Calculated properties

rhombohedral Ba2La2MgTi3O12 (space group R-3m, rhombohedral) was studied in r²SCAN, where its volume equals 12.4 Å³/atom.